compound; symmetry; system; method; remark; highest-frequency Γ mode without LO–TO splitting [1/cm]
MnFe2CoB2; Cmm2; -; SevenNet-l3i5 (machine-learned potential); without LO-TO splitting; 531
KNaH2; P4/mmm; +4.5% shear strain between [110] and [001]; BLYP+D3(BJ); without LO-TO splitting; 914